Computed values

formula & symmetry & theory & calculated lowest direct bandgap [eV] \\
\hline
monoclinic SbS$_2$ & C2/m & HSE06+D3(BJ) & 2.094 \\